Simulation summary

r2SCAN+rVV10 run on orthorhombic LaInO₃(001) with a cubic Ni₃Si(110) overlayer (remark: this method failed a lab check: work of separation) finished: work of separation = 2.43 J/m²
r2SCAN+rVV10 run on P3121 BiPO4(0001) on P-3m1 Ge2As2Te5(0001) finished: work of separation = 0.32 J/m², shortest distance across = 2.85 Å, interface dipole = 0.62 eV